First-principles data

tetragonal Cu2PdTi2 in #129, neutral missing Ti atom (VTi) (10-fold site), 40 atoms per supercell by GGA-PBEsol => density of states within about 0.4 eV of the Fermi energy 0.624 states/eV per atom
rhombohedral As5BGa2In2 in #160, substitutional Si impurity at the As site (SiAs) (next to 1 Ga and 3 In), x_Si = 20% by HSE => density of states within about 0.4 eV of the Fermi energy 0.129 states/eV per atom
trigonal Hf3Se8Ta in #164, neutral interstitial Ta (Ta_i), 36 atoms per supercell by SOGGA11 => density of states within about 0.4 eV of the Fermi energy 0.368 states/eV per atom
monoclinic LaNi2ScSn2 in #12, neutral missing Ni atom (VNi), 24 atoms per supercell by r²SCAN => density of states within about 0.4 eV of the Fermi energy 0.587 states/eV per atom